DFT results

LDA predicts that SnPt<sub>10</sub>Ge in P-1, #2 (remark: doubtful: it includes the strain energy of another functional's geometry) has an energy relative to the composition-weighted average of Pt<sub>5</sub>Ge and Pt<sub>5</sub>Sn in their C2/m forms of 13.24 meV/atom.